DFT results

compound, symmetry, case, theory, remark, result
clean copper (111) surface, -, "RuO4 adsorbed on a full inhibitor layer of 1-hexyne (bound by BuCCH → C6H9* + ½ H2; 6.1 per nm²), supercell area of 1.48 nm²", transition-state theory on optB88-vdW//r2SCAN+rVV10, "not checked against measurements; each molecule is taken to wait as the bound ion; it binds more strongly between the inhibitors; the adsorbed precursor is ionized, so this holds only at about one per cell; with estimated vibrations", Arrhenius Ea for molecular desorption at 250 °C 0.94 eV; log10(k_des/s⁻¹) for molecular desorption at 150 °C 4.1; log10(k_des/s⁻¹) for molecular desorption at 250 °C 6.3; log10(k_des/s⁻¹) for molecular desorption at 350 °C 7.8
"hydroxylated α-cristobalite SiO2(101) (single silanols, 4.9 OH/nm²)", -, "band of the bend of OH bonded to Si (the lower in wavenumber of 2 such; one mode per cell) at the reacting site before the step O-H* + SiPh(OMe)3 → O-SiPh(OMe)2* + MeOH, simulation cell of 1.6 nm²", r2SCAN+rVV10, such values missed their lab check in r2SCAN+rVV10, wave number (harmonic) 905 cm^-1; harmonic frequency with H replaced by D 660 cm^-1
isolated neutral F–Te diatomic system, -, "energies in the center-of-mass system, collision at zero impact parameter, lowest state found", scalar-relativistic ωB97M-V, not checked against measurements, distance of closest approach at 1000 eV 0.4872 Å; distance of closest approach at 3000 eV 0.3194 Å
"hexagonal wurtzite AlN containing scandium on 25% of cation sites, arranged as whole columns along [0001]", -, "stress-free conditions, Al36Sc12N48 computational cell, concerted polarization reversal of the whole cell via the layered hexagonal geometry", PBEsol, -, spontaneous polarization Ps (half the switched charge along c) 115.4 μC/cm2
molybdenum disilicide, I4/mmm, "C11b, compression ∥ [001], all other σij = 0", r2SCAN, past the first instability in r2SCAN, min. Mo-Si distance at max. stress (neighbors defined at zero strain) 1.84 Å; length of the longest original Mo–Si bond at the stress maximum 2.67 Å; smallest silicon–silicon separation at maximum stress between atoms that were neighbours at zero strain 1.78 Å; maximum Si-Si distance at maximum stress among pairs that are neighbors at zero strain 2.69 Å
"non-crystalline In-Ga-Zn oxide with In, Ga and Zn in a 3:1:2 molar ratio", -, -, DD-RSH-CAM (Thomas-Fermi range), "a learned potential made the glass; this method's gaps are too wide, to judge by measurements; larger cells give narrower gaps", calculated gap with band-tail states included 3.78 eV
"HNEtMe adsorbed on bare cubic TaN(100), distorted", -, "undissociated, 0.65 molecules/nm²", r2SCAN+rVV10, "the thin slab distorts; the surface is metastable, as it has a lower form", "Bader charge on the adsorbate (net, positive for electron loss) 0.01 e; adsorbate-induced work-function shift, Δφ -0.61 eV"
gaseous Mo(O)Me⁺, -, "triplet, cation of: methyloxomolybdenum", B2GP-PLYP-D3(BJ)//ωB97X-D3(BJ), "the singlet is spin-contaminated, so the true gap is probably about twice this", triplet-to-singlet electronic energy change 0.26 eV
dissociative electron attachment to gas-phase TaFCl yielding Cl⁻ and TaF, -, -, PBE0-D3(BJ)//ωB97X-D3(BJ), not checked against measurements; a ground state's spin is unsure, reaction threshold energy from thermochemistry at 0 K 1.65 eV
a-HfO2-coated a-In3GaZn2O8, -, In atom (bonded to 5 O at 2.04 to 2.23 Å; 2.4 Å from the defect's centre; 2.5 Å into the amorphous In3GaZn2O8 from the interface) at an O vacancy (charge +2; 1.6 Å into the amorphous In3GaZn2O8 from the interface) in a stack, HSE06 ΔSCF, atoms' shifts narrowly missed their lab check; one small model of the interface; includes a wider rearrangement of the stack, In 3d binding energy shift with respect to the same atom without the defect 0.72 eV
β-silicon nitride, -, magnesium in an interstitial position, DD-RSH-CAM, a lower state may be missing; a further charge may be stable; this method missed its lab check, highest stable charge state 2 e; lowest stable charge state q 0.00 e
gas-phase reaction Ru(C2H5)Cp(CO)2 + Si(OH)4 → Ru(OSi(OH)3)(C2H5)(CO)2 + CpH, -, "second reactant: a molecular model of a silanol, in a model with no Si-H; surface modeled: silica", ωB97X-D3(BJ), -, "d(Ru-C) for the reacting bond of reactant 1 2.25 Å; first-reactant Mayer bond order for the Ru–C bond that undergoes reaction 1.82; Hirshfeld stockholder charge of the first reactant's ruthenium atom 0.33 e; H–O bond length (reacting bond, second reactant) 0.96 Å; MBO(H–O) for the reacting bond in the second reactant 0.94"
single Ru atom on a suspended 1T-PtSe2 monolayer containing a single Pt vacancy, -, "deposited from above, final relaxed position, 47 atoms in the periodic sheet", HSE06+rVV10 on r2SCAN+rVV10 geometries, -, highest occupied molecular orbital (HOMO) energy with respect to the vacuum on the atom's side of the sheet -4.95 eV; lowest unoccupied level relative to vacuum on the atom side -4.48 eV
MoF6* → MoF5* + F* on Mo(321) precovered with 10.8 H/nm², -, A = 1.11 nm², rev-vdW-DF2, further bonds break past the saddle, "molybdenum-fluorine distance in the activated complex (bond being broken) 2.55 Å; ν‡ (magnitude of the imaginary frequency, fixed slab) 47 cm^-1; q_Bader(ads) at the TS -1.77 e; ZPE(TS) − ZPE(reactant state) -0.01 eV"
aqueous wet-etch step in which two HF together break the Hf-O bond of the HfO2 model Hf(OH)3-OHf(OH)3, -, "reactants plus 3 explicit H2O, preformed etchant complex conc. 1 M, incoming group attaches to the metal first", ωB97M-V/SMD//B3LYP-D4, "this method missed its lab check; includes the metal's uptake of water; the metal may hold too few waters; forms with a further bridge, which can be much lower, were left out", "free energy of intermediate 3 with respect to the isolated reactants at 25 °C (bond not yet cleaved, metal bearing a new group other than water) -163.0 kJ mol⁻¹; ΔG‡ of TS4 (Hf–O bond scission) measured from the separated reactants at 25 °C -153.3 kJ mol⁻¹; product-complex free energy at 25 °C, referenced to the free reactants -190.5 kJ mol⁻¹"
bare α-Al2O3(0001), -, "surface Al atom (bonded to 3 O, and to Cl of the adsorbate; 0.5 Å above the adsorbate-free surface's top heavy atom) beside reacted SiH3Cl (split into SiH3 (on O) and Cl (on Al)), coverage 0.73 per nm²", HSE06 ΔSCF on r2SCAN+rVV10 geometries, "its lab check passed, but had no case like this; its calibration, in a metal, may not carry over; other products may be lower", "Al 2p3/2 binding energy (referenced to the vacuum level of the adsorbate-free surface, calibrated to one measured line) 77.75 eV"
indium on the aluminum site near the interface of a-Al2O3 on a-InGaZn4O7, -, "5.3 Å from interface 1 in a-Al2O3, coordinated by 4 O", r2SCAN, one site in one model; shallow levels aren't counted, lowest-formation-energy charge state across the whole amorphous InGaZn4O7 band gap 0.00 e
sinoite (disilicon dinitride oxide), -, "substitutional aluminum impurity at the silicon site next to hydrogen in an interstitial position, charge +1, spin 1/2, about C1 symmetry, nucleus: Si with 1 O at 1.61 Å and 3 N at 1.70 to 1.77 Å, 1.77 Å from the atom with the most spin", PBEsol on HSE06 geometries, the isotropic part lacks core polarization, isotropic part of the ²⁹Si hyperfine tensor 14.5 MHz; ²⁹Si dipolar hyperfine coupling T (A∥ = a_iso + 2T) 0.15 MHz
surface reaction CCHCH2CCCHCHC_ads → CCH2CHC_ads + CCHCHC_ads over Ru(0001), -, -, optB88-vdW//rev-vdW-DF2, "the same calculation in rev-vdW-DF2 missed its lab check; close to its periodic image, so may depend on the cell's size", "forward barrier Ea,fwd, referenced to the adsorbed reactant 0.92 eV"
HZO, P-1, "phosphorus in an interstitial position, alloy with ordered site occupancies", DD-RSH-CAM, a lower state may be missing; this method missed its lab check, (+1/+3) thermodynamic transition level above the valence band edge 4.41 eV; (+1/+3) thermodynamic transition level below the conduction band edge 2.11 eV; (−1/+1) thermodynamic transition level above the valence band edge 4.92 eV; (−1/+1) thermodynamic transition level below the conduction band edge 1.60 eV; (−3/−1) thermodynamic transition level above the valence band edge 5.22 eV; (−3/−1) thermodynamic transition level below the conduction band edge 1.30 eV
the gas-phase reaction AlH2(vinyl) → AlH + C2H4, -, -, ωB97M(2)//PBE0-D3(BJ), not checked against measurements, ΔrH(298 K) 122.0 kJ mol⁻¹
perovskite CaTiO3, -, "(110) film at 0% biaxial strain, space group P-1, pseudocubic axes a ≤ b, single domain at 0 K and fixed strain", r2SCAN+rVV10 with PBEsol's Born charges and ε∞, this method missed its lab check; functionals disagree over twofold along one direction; r2SCAN+rVV10 overestimates undoped CaTiO3's permittivity, orientationally averaged static dielectric constant 445; out-of-plane static dielectric constant 437; static relative permittivity along the a axis 309; b-axis static k value 580; static permittivity εc 448
the gas-phase dissociation Ge(SiH3)4⁻ → Ge(SiH3)3⁻ + SiH3, -, -, ωB97M-V//ωB97X-D3(BJ), not checked against measurements, 0 K dissociation energy 0.65 eV
2H-aluminum nitride, -, "aluminum-on-nitrogen antisite defect, charge 0, spin 1, about C3v symmetry, nucleus: Al with 4 N at 1.87 to 1.90 Å, 4.88 Å from the atom with the most spin, mean of 6 alike", PBEsol on HSE06 geometries, -, ²⁷Al nuclear quadrupole coupling constant (NQCC) 2.63 MHz; Voronoi spin population of the atom 0.008 electrons
amorphous In-Ga oxide (In:Ga = 1:1), -, O atom (of those within 4 Å) whose 1s level changes most at an O vacancy holding two H (charge 0), HSE06 ΔSCF on r2SCAN geometries, not checked against measurements; a learned potential made the glass; some sites include a lasting rearrangement of the glass, "average O 1s binding energy shift of 4 sites with respect to the O average in the defect-free film 0.02 eV; lowest O 1s core-level shift among 4 sites, relative to the mean O 1s binding energy of the defect-free film -0.36 eV; O 1s chemical shift with respect to the average O 1s binding energy in the defect-free film, highest of 4 sites 0.39 eV; 1-sigma scatter of the oxygen 1s core-electron binding energy shift (ΔCEBE) across 4 sites 0.43 eV"
amorphous In-Zn oxide (In:Zn = 1:1), -, "In atom (bonded to 5 O at 1.99 to 2.23 Å), defect-free, quenched sample 3", HSE06 on r2SCAN geometries, "such values missed their lab check, which had only other elements; a learned potential made the glass", indium-115 quadrupolar coupling C_Q -152 MHz
monoclinic ZrO2, P21/c, "N on O's site, charge +2, spin 1/2, on the O site with 3 Zr at a mean 2.09 Å, about C1 symmetry, nucleus: O with 1 N at 1.38 Å and 3 Zr at 2.29 to 2.30 Å, 1.38 Å from the atom with the most spin", PBEsol on HSE06 geometries, -, ¹⁷O A_iso -6.27 MHz; ¹⁷O axial hyperfine parameter b with A∥ = a + 2b -24.1 MHz; ¹⁷O nuclear quadrupole coupling e²Qq/h -10.5 MHz; Voronoi spin population of the atom 0.142 electrons
the reaction RhO(cod)* → Rh(cod)* + O* on Rh(211), -, "cod: 1,5-cyclooctadiene", rev-vdW-DF2, this method missed its lab check, "forward barrier Ea,fwd, referenced to the adsorbed reactant 0.26 eV"
CH3C on IrAl(110) with mixed Al/Ir termination, -, A = 1.02 nm², rev-vdW-DF2, not checked against measurements, "integral formation energy per adsorbate at 9.8 nm⁻², CH4(g)/H2(g) references 2.53 eV"
tetragonal ZrO2 (P42/nmc) with cation sites 6.25% occupied by Sc and O sites 1.56% vacant for compensation and 1.56% vacant uncompensated, -, "0 GPa, Zr30Sc2O62 quasirandom supercell, single configuration", LDA, the same calculation in r2SCAN+rVV10 missed its lab check, energy relative to the polar orthorhombic Pca2_1 phase -11.9 meV per formula unit
Mo_2 on clean MgO(100), -, "lowest-energy isomer identified, without surface reaction", PBEsol, the same calculation in r2SCAN+rVV10 missed its lab check, "energy per atom to break the cluster up completely into isolated adatoms on the surface 2.41 eV; reaction energy for cluster(N) → cluster(N−1) + isolated adatom, all adsorbed 4.82 eV; E_form per atom (vs. bulk metal) 4.12 eV; average binding energy per atom of the supported cluster, free-atom reference (positive = bound) 3.00 eV"
Σ13 [001] STGB with a (510) boundary plane in FCC Ag, -, -, r2SCAN, not checked against measurements, "reversible work of separation into plain, relaxed crystal faces 1.60 J m-2; work of separation of the perfect crystal along the grain boundary planes 2.15 J m-2"